trigonal Ga₄TeSe₃ [P3m1]; PBE+D3(BJ); E_f: -0.48 eV per atom
C15 MgZn₂; PET-OMAD-S (machine-learned potential); E_f: -0.14 eV per atom [observed: MgZn2 (MgZn2 type (C14), P63/mmc): formation enthalpy = -32.7 kJ/mol (298 K)]
tetragonal Ba₃GeO₅ [I4/mcm]; PBE; E_f: -2.47 eV per atom
hexagonal Na₂GeSnO₄ [P6̄m2]; MACE-MPA-0 (machine-learned potential); E_f: -1.42 eV per atom
monoclinic PdNi₃Ag₂Sn₂ [Pm]; PBEsol (remark: doubtful: it includes the strain energy of another functional's geometry); E_f: -0.10 eV per atom
monoclinic SnWO₅ [Pm]; LAK (remark: doubtful: it includes the strain energy of another functional's geometry); E_f: -2.05 eV per atom
orthorhombic Ba₂ZrTiO₆ [Pmm2], relaxed from Pm; MACE-MPA-0+D3(BJ) (machine-learned potential); E_f: -3.38 eV per atom
tetragonal Pb₃SnHf₂O₉ [P4/mmm]; PBEsol (remark: doubtful); E_f: -2.17 eV per atom